Computed values

We ran MS0 on neutral V_Te (site 3 of 5) in ordered GeS₀.₁₂₅Se₀.₂₅Te₀.₆₂₅ (#1) (48-atom simulation cell, with respect to the elemental phases) (remark: doubtful: it includes the strain energy of another functional's geometry) and found that its formation energy is 2.28 eV.
We ran r2SCAN+rVV10 on neutral V_O in Ba₂LaFeO₆ (#225) (30-atom simulation cell, with respect to the elemental phases) (remark: not the ground state; doubtful: it includes the strain energy of another functional's geometry) and found that its formation energy is 2.42 eV.
When a neutral Ni vacancy in NiCuAl3 (P3m1) (30-atom cell, from the pure elements) is calculated with vdW-DF-C09 (remark: doubtful: it includes the strain energy of another functional's geometry), the formation energy is 2.13 eV.
We ran r2SCAN-L on a neutral N vacancy (next to 1 Al and 3 Ga) in GaAl2N2P (P3m1) (24-atom cell, from the pure elements) (remark: doubtful: it includes the strain energy of another functional's geometry) and found that its formation energy is 2.99 eV.
We ran PET-OMAD-S (machine-learned potential) on neutral Alᵢ in Ba₃Au₄Al₄ (#121) (33-atom simulation cell, with respect to the elemental phases) and found that its formation energy is 1.43 eV.
We ran r2SCAN+SOC on neutral Ca_In in CaCu₄In (#216) (24-atom simulation cell, with respect to the elemental phases) (remark: doubtful: it includes the strain energy of another functional's geometry) and found that its formation energy is 0.86 eV.
When a neutral Au vacancy in IrAu2Zn5 (C2/m) (32-atom cell, from the pure elements) is calculated with MACE-MPA-0 (machine-learned potential), the formation energy is 0.46 eV.
When a neutral Ag vacancy in Ag2Al3 (R-3m) (35-atom cell, Al-rich) is calculated with OFR2 (remark: doubtful: it includes the strain energy of another functional's geometry), the formation energy is 0.59 eV.
When a neutral Ru-on-W antisite (site 1 of 3) in W3MoRu12 (Pmm2) (32-atom cell, from the pure elements) is calculated with MACE-MPA-0 (machine-learned potential), the formation energy is 0.38 eV.
We ran MACE-MPA-0 (machine-learned potential) on neutral Zrᵢ in disodium hexafluorozirconate (#162) (27-atom simulation cell, with respect to the elemental phases) and found that its formation energy is 4.11 eV.
When neutral V_Zr (7-fold site) in Zr₅Pb₃Sb (#193) (36-atom simulation cell, with respect to the elemental phases) is calculated with rev-vdW-DF2 (remark: doubtful: it includes the strain energy of another functional's geometry), the formation energy is 1.48 eV.
When a neutral O vacancy (3-fold site) in MgC2O4 (P21/c) (28-atom cell, from the pure elements) is calculated with r2SCAN, the formation energy is 5.48 eV.
When neutral V_Al (site 3 of 3) in CaCu₆Al₆ (#12) (26-atom simulation cell, with respect to the elemental phases) is calculated with PET-OMat-S (machine-learned potential), the formation energy is 1.60 eV.
We ran MACE-MPA-0 (machine-learned potential) on neutral V_Y (next to 5 Ga and 3 Zn) in Y₃ZnGa₂ (#164) (36-atom simulation cell, with respect to the elemental phases) and found that its formation energy is 1.93 eV.
We ran r2SCAN on neutral V_As in Y₃AsTe₂ (#164) (54-atom simulation cell, with respect to the elemental phases) and found that its formation energy is 4.47 eV.
We ran PET-MAD-S 1.6 (machine-learned potential) on neutral V_Ca in CaPd₇ (#225) (supercell of 32 atoms, under palladium-rich conditions) and found that its formation energy is 1.24 eV.
When a neutral Ti vacancy in Zr3Ti3Ge2P (P-62m) (27-atom cell, from the pure elements) is calculated with r2SCAN, the formation energy is 2.97 eV.
When neutral Nb_Fe in Nb₅Fe₄Si₄ (#87) (26-atom simulation cell, with respect to the elemental phases) is calculated with r2SCAN (remark: doubtful: the cells may be in different spin or electronic states, so their differences needn't come from the stated change), the formation energy is 0.58 eV.
When neutral Oᵢ in HFeO₂ (#1) (32-atom simulation cell, with respect to the elemental phases) is calculated with rVV10, the formation energy is 1.48 eV.
We ran HSE06 on neutral C_Al in TiMoAlC (#186) (32-atom simulation cell, with respect to the elemental phases) (remark: doubtful: it includes the strain energy of another functional's geometry) and found that its formation energy is 4.87 eV.
We ran r2SCAN+D3(BJ) on neutral V_Sb (site 4 of 4) in In₆AlSb₇ (#119) (28-atom simulation cell, with respect to the elemental phases) (remark: doubtful: it includes the strain energy of another functional's geometry) and found that its formation energy is 2.40 eV.
We ran r2SCAN on neutral V_B in LaOs₂B₂ (#70) (30-atom simulation cell, with respect to the elemental phases) and found that its formation energy is 3.45 eV.
We ran r2SCAN+SOC on a neutral Zn vacancy in Cd2HgZnS4 (P1) (32-atom cell, from the pure elements) (remark: doubtful: it includes the strain energy of another functional's geometry) and found that its formation energy is 4.41 eV.
When a neutral Hg-on-Zn antisite (next to 4 Te) in HgZnSeTe (P3m1) (32-atom cell, from the pure elements) is calculated with MACE-MPA-0+D3(BJ) (machine-learned potential), the formation energy is 0.68 eV.
We ran PET-OMat-S+D3(BJ) (machine-learned potential) on neutral V_Hf (site 1 of 2) in CuInHf₂O₆ (#146) (40-atom simulation cell, with respect to the elemental phases) and found that its formation energy is 9.86 eV.
We ran rVV10 on a neutral S-on-Ge antisite in Sn2GeS3Se3 (P3m1) (36-atom cell, from the pure elements) and found that its formation energy is 1.23 eV.
When neutral Mgᵢ in BaMg₆Zn₄ (#187) (33-atom simulation cell, with respect to the elemental phases) is calculated with OFR2 (remark: doubtful: it includes the strain energy of another functional's geometry), the formation energy is 1.39 eV.
When neutral Hf_Pt in Hf₂Pt₂AlSb (#43) (24-atom simulation cell, with respect to the elemental phases) is calculated with HSE06 (remark: doubtful: it includes the strain energy of another functional's geometry), the formation energy is 7.65 eV.
When neutral Nᵢ in SrMgAlSn₂ (#119) (45-atom simulation cell, with respect to the elemental phases) is calculated with PBEsol, the formation energy is -0.24 eV.
We ran LDA on neutral Znᵢ in Cd₅ZnS₅Te (#156) (36-atom simulation cell, with respect to the elemental phases) (remark: doubtful: it includes the strain energy of another functional's geometry) and found that its formation energy is 1.37 eV.
We ran PET-OMAD-S (machine-learned potential) on neutral Cᵢ in Hf₄Al₃ (#65) (supercell of 28 atoms, under aluminum-rich conditions) and found that its formation energy is 0.99 eV.
When neutral V_La in LaPSe (#62) (24-atom simulation cell, with respect to the elemental phases) is calculated with HSE06 (remark: doubtful: it includes the strain energy of another functional's geometry), the formation energy is 7.90 eV.